Computed values

harmonic transition-state theory on optB88-vdW//rev-vdW-DF2 predicts that the dissociation of an adsorbed C6 chain into CCCC* and C2* on the Ni/Si-terminated NiSi(111) surface (chain-C6: a chain of bare carbon atoms) (remark: the same calculation in rev-vdW-DF2 missed its lab check on barriers; the surface itself rearranges; the saddle has no imaginary mode on a rigid slab; the barrier may be too low, as DFT didn't follow the whole path) has a log10(kf/s⁻¹) at 200 °C of -0.5, a log10(kf/s⁻¹) at 300 °C of 2.0 and a log10(kf/s⁻¹) at 400 °C of 3.7.

harmonic transition-state theory on optB88-vdW//rev-vdW-DF2 predicts that CH2NH2(ads) → CHNH2(ads) + H(ads) on CoAl(110) with mixed Al/Co termination (remark: the same calculation in rev-vdW-DF2 missed its lab check on barriers) has a log10(kf/s⁻¹) at 200 °C of 11.5, a log10(kf/s⁻¹) at 300 °C of 11.8, a log10(kf/s⁻¹) at 400 °C of 12.1 and a 300 °C reverse rate constant per site at unit coverages, log10(k/s⁻¹) of 8.6.

harmonic transition-state theory on RPBE//rev-vdW-DF2 gives CH3NCCH2* dissociation into CH3N* and CH2C* on the Al/Ni-terminated NiAl(110) surface a log10(kf/s⁻¹) at 200 °C of 0.5, a log10(kf/s⁻¹) at 300 °C of 2.7, a log10(kf/s⁻¹) at 400 °C of 4.3, a 300 °C reverse rate constant per site at unit coverages, log10(k/s⁻¹) of 1.3 and a log10 of the reactive sticking coefficient at 300 °C of -10.6.

harmonic transition-state theory on rev-vdW-DF2 gives the reaction CHCHCHCHCHO* → CHCHCHCCHO* + H* on Cu(111) (remark: this method missed its lab check on barriers) a log10(kf/s⁻¹) at 200 °C of 2.6, a log10(kf/s⁻¹) at 300 °C of 4.4, a log10(kf/s⁻¹) at 400 °C of 5.7 and a 300 °C reverse rate constant per site at unit coverages, log10(k/s⁻¹) of 7.8.

harmonic transition-state theory on optB88-vdW//rev-vdW-DF2 gives Ti(C6H6)(NH2)* dissociation into Ti(NH2)* and C6H6* on the N/Ti-terminated TiN(100) surface (remark: the same calculation in rev-vdW-DF2 missed its lab check on barriers) a log10(kf/s⁻¹) at 200 °C of -4.2, a log10(kf/s⁻¹) at 300 °C of -1.0, a log10(kf/s⁻¹) at 400 °C of 1.2 and a 300 °C reverse rate constant per site at unit coverages, log10(k/s⁻¹) of 11.8.

harmonic transition-state theory on rev-vdW-DF2 predicts that the surface reaction AlH2(CH3)_ads → AlH2_ads + CH3_ads at the Al-terminated (001) surface of θ-CuAl2 (remark: this method missed its lab check on barriers) has a log10(kf/s⁻¹) at 200 °C of 6.9, a log10(kf/s⁻¹) at 300 °C of 7.7, a log10(kf/s⁻¹) at 400 °C of 8.3, a 300 °C reverse rate constant per site at unit coverages, log10(k/s⁻¹) of 9.0 and a log10 of the reactive sticking coefficient at 300 °C of 0.0.

harmonic transition-state theory on r2SCAN+rVV10//rev-vdW-DF2 predicts that the reaction Al(acac)(CH3)* → Al(CH3)* + acac* on Mo(110) (acac: acetylacetonate) (remark: the same calculation in rev-vdW-DF2 missed its lab check on barriers; DFT didn't follow the whole path) has a log10(kf/s⁻¹) at 200 °C of 4.1, a log10(kf/s⁻¹) at 300 °C of 5.7, a log10(kf/s⁻¹) at 400 °C of 6.9 and a 300 °C reverse rate constant per site at unit coverages, log10(k/s⁻¹) of 8.5.

harmonic transition-state theory on r2SCAN+rVV10//rev-vdW-DF2 gives AlHCl(ads) → AlCl(ads) + H(ads) on Al3Sc(111) with mixed Al/Sc termination (remark: the same calculation in rev-vdW-DF2 missed its lab check on barriers) a log10(kf/s⁻¹) at 200 °C of 10.0, a log10(kf/s⁻¹) at 300 °C of 10.6, a log10(kf/s⁻¹) at 400 °C of 11.0 and a 300 °C reverse rate constant per site at unit coverages, log10(k/s⁻¹) of 8.1.

harmonic transition-state theory on rev-vdW-DF2 predicts that the reaction Ta(NH)F* → TaNF* + H* on N-terminated ε-TaN(10-11) (remark: this method missed its lab check on barriers) has a log10(kf/s⁻¹) at 200 °C of 6.7, a log10(kf/s⁻¹) at 300 °C of 7.8, a log10(kf/s⁻¹) at 400 °C of 8.5 and a 300 °C reverse rate constant per site at unit coverages, log10(k/s⁻¹) of 0.5.

harmonic transition-state theory on optB88-vdW//rev-vdW-DF2 gives the reaction CH2CHCHC* → CHCHCHC* + H* on Si-terminated TiSi(210) (axes b < c < a) (remark: the same calculation in rev-vdW-DF2 missed its lab check on barriers) a log10(kf/s⁻¹) at 200 °C of 4.8, a log10(kf/s⁻¹) at 300 °C of 6.2, a log10(kf/s⁻¹) at 400 °C of 7.2 and a 300 °C reverse rate constant per site at unit coverages, log10(k/s⁻¹) of 3.3.

harmonic transition-state theory on r2SCAN+rVV10//rev-vdW-DF2 predicts that surface decomposition of AlH(CH3)2I* to Al(CH3)2I* + H* on the Al termination of Al3Ti(110) (remark: the same calculation in rev-vdW-DF2 missed its lab check on barriers; a bond is so stretched that an adsorbate may be little more than its pieces) has a log10(kf/s⁻¹) at 200 °C of 11.7, a log10(kf/s⁻¹) at 300 °C of 11.9 and a log10(kf/s⁻¹) at 400 °C of 12.0.

harmonic transition-state theory on rev-vdW-DF2 predicts that surface decomposition of SiH4* to SiH3* + H* on the Si termination of Mo5Si3(110) (remark: this method missed its lab check on barriers; it probably has a faster way to split; only an estimate, as no saddle converged) has a log10(kf/s⁻¹) at 200 °C of 10.9, a log10(kf/s⁻¹) at 300 °C of 11.3, a log10(kf/s⁻¹) at 400 °C of 11.6, a 300 °C reverse rate constant per site at unit coverages, log10(k/s⁻¹) of 5.1 and a log10 of the reactive sticking coefficient at 300 °C of 0.0.